First-principles data

Ca2Si2As2PBr3 (space group Cm) was studied in WC (remark: doubtful: it includes the strain energy of another functional's geometry), where its energy of mixing from Ca2Si2As3Br3 and Ca2Si2P3Br3 in the Cm structure equals 0.084 meV/atom.